At the GGA-PBEsol level, an uncharged 180° domain wall in an NbOI2-type monolayer of NbOCl2 (at +4% strain along the metal-oxygen chain axis with the other axis held, started within a pair of chains, two walls per 2 cells) (remark: not checked against measurements; the wall may be at a saddle, and functionals differ widely) shows a wall energy (negative if stripes are preferred) of 2.23 meV/Å and a peak polar displacement between the walls as a share of the uniform layer's of 0.99.